Calculated properties

Compound & Case & Functional & Remark & Result \\
\hline
reaction N2H4* → NH2NH* + H* on Ru(0001) precovered with 0.6 cymene per nm² & 1.59 nm² cell, cymene: p-cymene & harmonic transition-state theory on RPBE//rev-vdW-DF2 & - & log10 of the forward rate constant in s⁻¹ at 200 °C 6.9; log10 of the forward rate constant in s⁻¹ at 300 °C 8.0; log10 of the forward rate constant in s⁻¹ at 400 °C 8.8; lg(k_rev/s⁻¹) at 300 °C, site-normalised, unit coverages 1.7 \\
the reaction CH3CCHC(CH2)O* → CH3CCHCCH2* + O* on Ni/Si-terminated NiSi(111) & - & RPBE//rev-vdW-DF2 & not checked against measurements & reaction energy E_rxn, non-interacting separate adsorbates -1.36 eV \\